BaSrZr2O6 [No. 44], [100] axis strained by +2%, remaining dimensions unchanged by DFT (PBEsol) (remark: doubtful) -> hole effective mass (harmonic mean over directions) 2.447 m₀